| crystal | system | theory | remark | result |
|---|---|---|---|---|
| amorphous TiO₂ with 4.1×10¹⁴ OH/cm² | reaction O-H* + Hf(OtBu)4 → O-Hf(OtBu)3* + tBuOH (Hf(OtBu)4 = tetrakis(tert-butoxo)hafnium), at a gas pressure of 10 Pa, in a 1.46 nm² simulation cell | transition-state theory on r²SCAN+rVV10 | this method missed its lab check on sticking probabilities; an upper limit; crowded by its periodic images; no saddle was found; one patch of a glass that a learned potential made; the path is probably at a poor site | log10 of the net turnover frequency in s⁻¹ at 150 °C, neglecting competing reactions 4.0; log10 of the net turnover frequency in s⁻¹ at 250 °C, neglecting competing reactions 4.0; log10 of the net turnover frequency in s⁻¹ at 350 °C, neglecting competing reactions 4.0; log10 of the net turnover frequency in s⁻¹ at 450 °C, neglecting competing reactions 4.0 |
| amorphous SiO2 with 4.1 OH per nm² | reaction O-H* + Ru(chd)(CO)3 → O-Ru(CO)3(chd·H)* (Ru(chd)(CO)3 = tricarbonyl(1,3-cyclohexadiene)ruthenium) at a full inhibitor layer of trimethoxy(propyl)silane (bound by Si(nPr)(OMe)3 + H* → SiC5H13O2* + CH4O; 2.8 per nm²), less one molecule per cell,, 1.45 nm² cell, gas at 10 Pa | transition-state theory on ωB97M-V//r²SCAN+rVV10 | not checked against measurements; one patch of a glass that a learned potential made; the product can fall back, so it assumes a further step that takes 1 s; the slab has a lower form; with estimated vibrations | log10 of the net turnover frequency in s⁻¹ at 150 °C, neglecting competing reactions -21.2; log10 of the net turnover frequency in s⁻¹ at 250 °C, neglecting competing reactions -20.1; log10 of the net turnover frequency in s⁻¹ at 350 °C, neglecting competing reactions -19.3 |
| bare Ru(0001) slab | reaction [C4H11O3P]* + Ru(PhEt)(Et-chd) → [C4H11O3P]Ru(PhEt)* + Et-chd (Ru(PhEt)(Et-chd) = (1-ethyl-1,4-cyclohexadiene)(ethylbenzene)ruthenium) at a full inhibitor layer of butylphosphonic acid (bound by BuPO3H2 → PC4H10O3* + ½ H2; 5.7 per nm²), less one molecule per cell,, at a gas pressure of 10 Pa, in a 1.57 nm² simulation cell | transition-state theory on optB88-vdW//r²SCAN+rVV10 | not checked against measurements; from a constrained structure, not a true saddle; the final products' energy is unknown; the reference layer relaxed to a lower form; with estimated vibrations | log10 of the net turnover frequency in s⁻¹ at 150 °C, neglecting competing reactions -43.0; log10 of the net turnover frequency in s⁻¹ at 250 °C, neglecting competing reactions -34.8; log10 of the net turnover frequency in s⁻¹ at 350 °C, neglecting competing reactions -29.2 |
| amorphous InGaZnO₄ with 6.9×10¹⁴ OH/cm² | reaction HfCl4 → HfCl3* + Cl* at a full inhibitor layer of (dimethylamino)trimethylsilane (bound by SiMe3(NMe2) + H* → SiC3H9* + C2H7N; 3.4 per nm²), less one molecule per cell,, at a gas pressure of 10 Pa, in a 1.16 nm² simulation cell | transition-state theory on rev-vdW-DF2//r²SCAN+rVV10 | not checked against measurements; from a constrained structure, not a true saddle; one patch of a glass that a learned potential made; the product can fall back, so it assumes a further step that takes 1 s; the slab has a lower form; the top may be a constrained point on the way into the layer; with estimated vibrations | log10 of the net turnover frequency in s⁻¹ at 150 °C, neglecting competing reactions 0.5; log10 of the net turnover frequency in s⁻¹ at 250 °C, neglecting competing reactions -0.3; log10 of the net turnover frequency in s⁻¹ at 350 °C, neglecting competing reactions -2.3 |
| amorphous Si₂N₂O with surface coverages of 1.7 nm⁻² for NH₂, 3.4 nm⁻² for OH and 3.4 nm⁻² for NH | reaction O-H* + BCl3 → O-BCl2* + HCl, at a gas pressure of 10 Pa, in a 1.18 nm² simulation cell | transition-state theory on rev-vdW-DF2//r²SCAN+rVV10 | this method missed its lab check on sticking probabilities; a lower path may exist; a proton moves first, over the path's highest saddle; includes a surface proton's move; its edge-sharing tetrahedra may be unusually reactive; one patch of a glass that a learned potential made; the adsorbed by-product has given its proton to another atom; the slab has a lower form | log10 of the net turnover frequency in s⁻¹ at 150 °C, neglecting competing reactions 4.4; log10 of the net turnover frequency in s⁻¹ at 250 °C, neglecting competing reactions 4.3; log10 of the net turnover frequency in s⁻¹ at 350 °C, neglecting competing reactions 4.3; log10 of the net turnover frequency in s⁻¹ at 450 °C, neglecting competing reactions 4.1 |
| bare Mo(110) | reaction MoO2Cl2 → MoO2Cl* + Cl* at a full inhibitor layer of butylamine (bound by BuNH2 → C4H10N* + ½ H2; 5.9 per nm²), less one molecule per cell,, 1.54 nm² cell, gas at 10 Pa | transition-state theory on rev-vdW-DF2//r²SCAN+rVV10 | not checked against measurements; from a constrained structure, not a true saddle; the adsorbed precursor is ionized, so this holds only at about one per cell; the inhibitors move aside, over an unknown barrier; the rate leaves out the wait in a deeper state, so may be far too fast; the top may be a constrained point on the way into the layer; with estimated vibrations | log10 of the net turnover frequency in s⁻¹ at 250 °C, neglecting competing reactions -7.1; log10 of the net turnover frequency in s⁻¹ at 400 °C, neglecting competing reactions -5.6; log10 of the net turnover frequency in s⁻¹ at 550 °C, neglecting competing reactions -4.6 |
| bare W(110) slab | reaction Hf(NO3)4 → HfN4O12* (with its ring open) at a full inhibitor layer of acetic acid (bound by AcOH → C2H3O2* + ½ H2; 7.4 per nm²), less one molecule per cell,, at a gas pressure of 10 Pa, in a 1.48 nm² simulation cell | transition-state theory on rev-vdW-DF2//r²SCAN+rVV10 | not checked against measurements; a higher saddle may lie on the way; an unconfirmed saddle; the adsorbed precursor is ionized, so this holds only at about one per cell; the inhibitors move aside, over an unknown barrier; with estimated vibrations | log10 of the net turnover frequency in s⁻¹ at 150 °C, neglecting competing reactions 4.1; log10 of the net turnover frequency in s⁻¹ at 250 °C, neglecting competing reactions 4.0; log10 of the net turnover frequency in s⁻¹ at 350 °C, neglecting competing reactions 2.6 |
| bare Cu(111) | reaction Ru(EtCp)2 → Ru(EtCp)* + EtCp* (Ru(EtCp)2 = bis(ethylcyclopentadienyl)ruthenium) at a full inhibitor layer of butylphosphonic acid (bound by BuPO3H2 → PC4H10O3* + ½ H2; 5.4 per nm²), less one molecule per cell,, 1.48 nm² cell, gas at 10 Pa | transition-state theory on optB88-vdW//r²SCAN+rVV10 | not checked against measurements; a surface atom is drawn up, over an unknown barrier; from a constrained structure, not a true saddle; the final products' energy is unknown; the inhibitors move aside, over an unknown barrier; the reference layer relaxed to a lower form; with estimated vibrations | log10 of the net turnover frequency in s⁻¹ at 150 °C, neglecting competing reactions -34.0; log10 of the net turnover frequency in s⁻¹ at 250 °C, neglecting competing reactions -27.6; log10 of the net turnover frequency in s⁻¹ at 350 °C, neglecting competing reactions -23.2 |
| NH₂/NH-terminated amorphous Si₃N₄ (4.3 NH₂/nm², 4.3 NH/nm²) | reaction MoOF4 → MoOF3* + F* (opening one of the surface's Si-N bonds), at a gas pressure of 10 Pa, in a 1.16 nm² simulation cell | transition-state theory on optB88-vdW//r²SCAN+rVV10 | r2SCAN+rVV10 missed its lab check on sticking probabilities; an electron probably moves on adsorption; its edge-sharing tetrahedra may be unusually reactive; one patch of a glass that a learned potential made; the product can fall back, so it assumes a further step that takes 1 s; the slab has a lower form | log10 of the net turnover frequency in s⁻¹ at 150 °C, neglecting competing reactions 1.9; log10 of the net turnover frequency in s⁻¹ at 250 °C, neglecting competing reactions 1.4; log10 of the net turnover frequency in s⁻¹ at 350 °C, neglecting competing reactions -0.2; log10 of the net turnover frequency in s⁻¹ at 450 °C, neglecting competing reactions -1.9 |
| bare TiN(100) surface | reaction Mo(PhEt)2 → Mo(PhEt)* + PhEt* (Mo(PhEt)2 = bis(ethylbenzene)molybdenum) at a full inhibitor layer of butanal (bound by butanal → C4H7O* + ½ H2; 5.6 per nm²), less one molecule per cell,, at a gas pressure of 10 Pa, in a 1.78 nm² simulation cell | transition-state theory on optB88-vdW//r²SCAN+rVV10 | not checked against measurements; from a constrained structure, not a true saddle; the final products' energy is unknown; with estimated vibrations | log10 of the net turnover frequency in s⁻¹ at 150 °C, neglecting competing reactions -88.4; log10 of the net turnover frequency in s⁻¹ at 250 °C, neglecting competing reactions -71.8; log10 of the net turnover frequency in s⁻¹ at 350 °C, neglecting competing reactions -60.6 |
| amorphous Al₂O₃ with 7.2×10¹⁴ OH/cm² | reaction O-[C3H9Si]* + MoO2Cl2 → O-MoO2Cl* + [C3H9Si]Cl at a full inhibitor layer of hexamethyldisilazane (bound by SiMe3(NHSiMe3) + H* → SiC3H9* + SiC3H11N; 2.7 per nm²), less one molecule per cell,, at a gas pressure of 10 Pa, in a 1.11 nm² simulation cell | transition-state theory on optB88-vdW//r²SCAN+rVV10 | not checked against measurements; one patch of a glass that a learned potential made; the slab has a lower form; with estimated vibrations | log10 of the net turnover frequency in s⁻¹ at 250 °C, neglecting competing reactions -3.5; log10 of the net turnover frequency in s⁻¹ at 400 °C, neglecting competing reactions -3.2; log10 of the net turnover frequency in s⁻¹ at 550 °C, neglecting competing reactions -2.9 |
| amorphous HfO₂ with 6.7×10¹⁴ OH/cm² | reaction O-H* + Hf(NMe2)4 → O-Hf(NMe2)3* + HNMe2 (Hf(NMe2)4 = tetrakis(dimethylamido)hafnium) at a full inhibitor layer of butanethiol (bound by BuSH + OH* → C4H9S* + H2O; 3.3 per nm²), at a gas pressure of 10 Pa, in a 1.19 nm² simulation cell | transition-state theory on ωB97M-V//r²SCAN+rVV10 | not checked against measurements; no saddle was found; one patch of a glass that a learned potential made; the products lie above the transition state; with estimated vibrations | log10 of the net turnover frequency in s⁻¹ at 150 °C, neglecting competing reactions 3.2; log10 of the net turnover frequency in s⁻¹ at 250 °C, neglecting competing reactions 1.2; log10 of the net turnover frequency in s⁻¹ at 350 °C, neglecting competing reactions -0.2 |